{"compound": "Hf-Ga-Bi compound Hf₂GaBi₃", "space_group": "P4̄m2, no. 115", "method": "r2SCAN+SOC", "E_form [eV/atom]": -0.2}
{"compound": "Ta-Cu-Al compound Ta₂CuAl", "space_group": "I4/mmm, no. 139", "method": "SevenNet-l3i5 (machine-learned potential)", "E_form [eV/atom]": -0.1}
{"compound": "Zr-Ir-Ga compound Zr₂Ir₃Ga₂", "space_group": "R3̄m, no. 166", "method": "r2SCAN+rVV10+SOC", "remark": "doubtful: it includes the strain energy of another functional's geometry", "E_form [eV/atom]": -0.7}
{"compound": "Ga2TaNbO8", "space_group": "Cm", "method": "DFT (r2SCAN)", "E_form [eV/atom]": -2.6}
{"compound": "BaO₁₈Si₈Sr", "space_group": "P312, no. 149", "method": "WC", "remark": "doubtful: it includes the strain energy of another functional's geometry", "E_form [eV/atom]": -2.9}
{"compound": "platinum aluminum germanide PtAlGe", "space_group": "F4̄3m, no. 216", "method": "hybrid DFT (HSE06)", "E_form [eV/atom]": -0.8}
{"compound": "Y4SiGe3", "space_group": "Cm", "method": "PET-OMat-S (machine-learned potential)", "E_form [eV/atom]": -0.9}
{"compound": "Ba2AgO2Br", "space_group": "R-3m", "method": "DFT (PBEsol)", "E_form [eV/atom]": -2.1}
{"compound": "iron iridium silicide FeIrSi₈", "space_group": "Cmmm, no. 65", "method": "DFT (r2SCAN)", "E_form [eV/atom]": -0.1}
{"compound": "BiMg₄P₂Rb", "space_group": "R3̄m, no. 166", "method": "DFT (r2SCAN)", "E_form [eV/atom]": -0.6}
{"compound": "indium gallium aluminum arsenide In₂GaAlAs₄", "space_group": "Amm2, no. 38", "method": "DFT-LDA", "remark": "doubtful: it includes the strain energy of another functional's geometry", "E_form [eV/atom]": -0.3}
{"compound": "In4GaAlAs6", "space_group": "P3m1", "method": "DFT (r2SCAN)", "E_form [eV/atom]": -0.4}
{"compound": "Rh-Cu-Ni compound Rh₂CuNi₃", "space_group": "Cmmm, no. 65", "method": "DFT-LDA", "remark": "doubtful: it includes the strain energy of another functional's geometry", "E_form [eV/atom]": 0.1}
{"compound": "GaInNSb", "space_group": "Pm, no. 6", "method": "hybrid DFT (HSE06)", "remark": "doubtful: it includes the strain energy of another functional's geometry", "E_form [eV/atom]": 0.1}
{"compound": "B₂Cu₂SSe₂Te", "space_group": "C2, no. 5", "method": "DFT (PBEsol)", "E_form [eV/atom]": -0.1}
{"compound": "niobium silicide NbSi", "space_group": "Fm3̄m, no. 225", "method": "OFR2", "remark": "doubtful: it includes the strain energy of another functional's geometry", "E_form [eV/atom]": -0.2}